Si-site C complexed with F in the vicinity of the interface between SiO2 and basal-plane 4H-SiC, 3.2 Å into the 4H-SiC from interface 1, the Si face, (0001), of 4H-SiC against SiO2 by TASK (remark: one site in one model; shallow levels aren't counted; includes a wider rearrangement of the stack; its depth differs with its charge) -> stable charge with the Fermi level at the VBM of 4H-SiC 3 e, stable charge with the Fermi level at the CBM of 4H-SiC -1 e